Computed values

Within r2SCAN, MnB3 [P-6m2] is found to have a calculated density of 4.95 g/cc, a decomposition energy (negative if stable) of 104 meV per atom, a cohesive energy of the solid of 5.62 eV per atom and a DOS(E_F) of 0.15 per eV per atom.